Os2AsP3 (space group Pm, No. 6) by r²SCAN+rVV10 → cell volume per atom 15.2 Å³ per atom
CaSc2TeO7 (space group Cmcm, No. 63) by DFT-r2SCAN → cell volume per atom 12.0 Å³ per atom
Ta-Re compound Ta3Re (space group Fm-3m, No. 225) by DFT-r2SCAN → cell volume per atom 16.9 Å³ per atom
copper molybdenum oxide CuMo4O12 (space group P-1, No. 2) by r²SCAN+U → cell volume per atom 14.2 Å³ per atom
UB6O12 (space group R-3, No. 148) by r²SCAN+rVV10 → cell volume per atom 13.5 Å³ per atom
vanadium nickel aluminum boride VNi20Al2B6 (space group F-43m, No. 216) by DFT-r2SCAN → cell volume per atom 9.6 Å³ per atom
CaZn(CO3)2 (space group R-3) by DFT-r2SCAN → cell volume per atom 10.7 Å³ per atom
scandium titanium nitride Sc4Ti20N13 (space group C2/m, No. 12) by DFT-r2SCAN → cell volume per atom 12.4 Å³ per atom
Y9ON6F5 (space group Cm, No. 8) by DFT-r2SCAN → cell volume per atom 14.1 Å³ per atom
V-Ru compound V2Ru (space group I4/mmm, No. 139) by DFT-r2SCAN → cell volume per atom 13.2 Å³ per atom
scandium titanium carbide Sc3Ti3C4 (space group Cm, No. 8) by DFT-r2SCAN → cell volume per atom 13.8 Å³ per atom
thallium indium chloride TlInCl2 (space group P4mm, No. 99) by r²SCAN+rVV10 → cell volume per atom 27.8 Å³ per atom